PET-MAD-S 1.6 (machine-learned potential) gives Al3B5N8 (#8) a formation energy of -1.06 eV per atom.

rVV10 gives L11 CuNi (remark: doubtful: it includes the strain energy of another functional's geometry) a formation energy of 0.04 eV per atom.

SevenNet-l3i5 (machine-learned potential) predicts that Nb4AsP3 (#25) has a formation energy of -0.91 eV per atom.

PBE gives orthorhombic zinc silicon nitride (#33) a formation energy of -0.78 eV per atom.

PBE+U gives chromium ferrite (Fe2CrO4) (#74) a formation energy of -1.92 eV per atom.

PBE+U gives Mn3FeF8 (#81) a formation energy of -2.83 eV per atom.

PBEsol predicts that V3InO6 (#146) has a formation energy of -2.11 eV per atom.

PBE gives chalcopyrite-type zinc tin antimonide a formation energy of -0.06 eV per atom.